DFT results

When MgPtCu4 (F-43m) is calculated with LDA, the density of states within about 0.4 eV of the Fermi level is 0.349 states/eV per atom. We ran HSE06 on a sheet of VMoNbS6 and found that its calculated widest gap near the Fermi level is 1.224 eV and its calculated gap between filled and empty levels is 0.413 eV.